a-InGaZnO₄, Zn atom (with a share of the trapped electrons; neighbours O at 1.98, 2.01 and 2.04 Å; nearest metal Ga at 2.82 Å; 1.65 Å from the defect) at an O vacancy (charge 0; the missing O was bonded to 2 Ga and 1 Zn; nearest metals Ga at 1.6 Å, Zn at 1.6 Å, Ga at 1.7 Å, Zn at 3.1 Å and In at 3.3 Å); r²SCAN ΔSCF (remark: not checked against measurements; a learned potential made the glass); ΔEB(Zn 2p) with respect to the pristine-film Zn average 0.15 eV
gas-phase dissociative electron attachment e⁻ + SnCl(OMe) → Sn(OMe) + Cl⁻; ωB97M-V//ωB97X-D3(BJ) (remark: not checked against measurements); 0 K thermochemical threshold energy 0.60 eV
B-Ta₂O₅, Ga-for-Ta substitution (Ga_Ta), atoms exchanged with reservoirs of the pure elements; HSE (remark: a hybrid suits this metal reservoir poorly; not checked against measurements); formation energy for EF in the middle of the band gap 5.92 eV; most stable charge state with the Fermi level at midgap -2 e; E_form at the VBM (q = 0) 8.25 eV; E_form at the VBM (q = -1) 9.41 eV; E_form at the VBM (q = -2) 10.68 eV
B/P co-doped amorphous silica (3 B and 2 P per 14 Si, Si₂₈B₆P₄O₇₅ supercell), reaction P=O + NH3 → P(NH2)-OH of one molecule with one P=O bond, minimum encountered when sampling such bonds; rev-vdW-DF2 on r²SCAN+rVV10 geometries (remark: barely checked against measurements; the glass is a bond-switching model; probably about 0.2 eV too low, to judge by coupled cluster on molecules); transition state energy ETS (referenced to the free gas and pristine glass) 0.86 eV
formation of Al(N(CH₃)₂)Br* and Br* from Al(N(CH₃)₂)Br₂* on the Al₃Ta(110) surface terminated by aluminum; r²SCAN+rVV10//rev-vdW-DF2 (remark: this method puts whole depositions too far uphill); surface reaction energy ΔE, each adsorbate in its own cell 0.47 eV
α-quartz SiO2 (P3221), Te on O's site, net spin 2 μB at charge +2 and 1 μB at charge +1, in a metastable form at charge +1; r²SCAN (remark: this method missed its lab check); (2+/1+) thermodynamic transition level above the valence band edge 1.05 eV; (2+/1+) thermodynamic transition level below the conduction band edge 5.56 eV
aqueous conversion of [ZrBr(OH)3(H2O)2] (distorted octahedral, singlet) to [ZrBr(OH)3(H2O)3] (pentagonal bipyramidal, singlet), any H2O consumed or released counted as liquid water; PBE0-D3(BJ)/SMD//B3LYP-D4 with no outer waters (remark: not checked against measurements); ΔG⦵ at 25 °C 42.5 kJ mol⁻¹
β-Si3N4 (P63/m), P on Si's site next to P on Si's site, charge +1, spin 1/2, about C1 symmetry, nucleus: Si with 4 N at 1.73 to 1.76 Å, 2.94 Å from the atom with the most spin; r²SCAN on HSE06 geometries (remark: this charge is never the stable one; the isotropic part lacks core polarization); ²⁹Si isotropic hyperfine coupling constant -21.7 MHz; ²⁹Si dipolar hyperfine coupling T (A∥ = a_iso + 2T) -0.85 MHz
tetragonal Pd₅Ti₃ (No. 123), relaxed using the r2SCAN functional; HSE (remark: the lattice has imaginary phonons at 295 K in one or more functionals); product of bulk resistivity and electron mean free path for current along a, with constant mean free path 11.3 ×10⁻¹⁶ Ω m²; ρλ along the c axis at constant λ 35.8 ×10⁻¹⁶ Ω m²; resistivity-mean free path product ρλ in the constant-λ approximation (from the orientationally averaged conductivity) 14.6 ×10⁻¹⁶ Ω m²
gaseous Sn(OEt), name: ethoxotin; ωB97M-V without VV10//ωB97X-D3(BJ) (remark: not checked against measurements); mean electronic polarisability at zero frequency 11.9 Å^3
pristine W(110), surface W atom (bonded to 10 W, and to 2 C of the adsorbate; 0.1 Å above the adsorbate-free surface's top heavy atom; one of 2 alike) beside intact adsorbed PhSH, adsorbed at a surface density of 0.88 × 10¹⁴ per cm²; PBEsol ΔSCF on r²SCAN+rVV10 geometries (remark: its lab check passed, but had no case like this; at best metastable, as a reacted form is lower); W 4f7/2 core-electron binding energy (CEBE) from EF on a scale anchored to one measured line 31.23 eV; EB(W 4f7/2) − EB(substrate W 4f7/2) -0.16 eV
the gas-phase ligand exchange GaF3 + AlH3 → GaHF2 + AlH2F; ωB97M-V//ωB97X-D3(BJ) (remark: not checked against measurements); singlet TS enthalpy at 298 K with respect to the isolated reactants (step 2 of 2) -185.2 kJ mol⁻¹
vapor-phase Si(SiH₃)F splitting into neutral SiF and SiH₃ fragments; B2GP-PLYP-D3(BJ)//ωB97X-D3(BJ) (remark: not checked against measurements); BDE at 0 K 2.34 eV
clean TiN(100) surface, SiH2I2 adsorbed, supercell area of 1.16 nm²; transition-state theory on rev-vdW-DF2//r²SCAN+rVV10 (remark: not checked against measurements); activation energy for molecular desorption from the Arrhenius equation at 250 °C 2.10 eV; log10 of the molecular desorption rate constant in s⁻¹ at 150 °C -8.5; log10 of the molecular desorption rate constant in s⁻¹ at 250 °C -3.7; log10 of the molecular desorption rate constant in s⁻¹ at 350 °C -0.4; log10 of the molecular desorption rate constant in s⁻¹ at 450 °C 1.9
pristine Co(0001), Mg atom (in C5H5Mg; bonded to 5 C, and to 3 Co of the surface) of reacted MgCp2 (split into C5H5Mg (on Co) and C5H5 (on Co)), adsorbed at a surface density of 1.19 × 10¹⁴ per cm²; PBEsol ΔSCF on r²SCAN+rVV10 geometries (remark: its lab check passed, but had no case like this; its calibration, in a metal, may not carry over; other products may be lower); Mg 2p3/2 core-electron binding energy (CEBE) from EF on a scale anchored to one measured line 49.77 eV
monolayer MoS₂ with 2.9 S per nm² replaced by F, reaction S(surface) + 1/2 F2(g) → F(surface) + 1/2 S2(g), cell area 1.40 nm²; HSE06//r²SCAN+rVV10 (remark: not checked against measurements); avg. reaction energy, zero to current coverage 0.17 eV